First-principles data

Calculations on PbSiCSn (R3m) with DFT (LDA) yield an electronic density of states near the Fermi level (within about 0.2 eV) of 0.328 states/eV per atom.

Calculations on MgSc$_7$ (P$\bar{6}$m2) with DFT (PBE) yield an electronic density of states near the Fermi level (within about 0.2 eV) of 1.878 states/eV per atom.

With DFT (r2SCAN), we obtain for GeTi (P4/nmm) an electronic density of states near the Fermi level (within about 0.2 eV) of 0.564 states/eV per atom.

Calculations on CoCuGaSb (Pmc2$_1$) with PW91 yield an electronic density of states near the Fermi level (within about 0.2 eV) of 0.340 states/eV per atom.

With DFT (LDA), we obtain for Hg6PSb (P-6m2) an electronic density of states near the Fermi level (within about 0.2 eV) of 0.475 states/eV per atom.

Calculations on Ni4NbGe3 (Pm) with DFT (PBE) yield an electronic density of states near the Fermi level (within about 0.2 eV) of 0.601 states/eV per atom.

Calculations on Al$_3$AsS$_3$ (R3m) with DFT (PBE) yield an electronic density of states near the Fermi level (within about 0.2 eV) of 0.430 states/eV per atom.

Calculations on ordered Hf$_{0.5}$Zr$_{0.5}$C (R$\bar{3}$m) (at 5 GPa) with DFT (PBE) yield an electronic density of states near the Fermi level (within about 0.2 eV) of 0.146 states/eV per atom.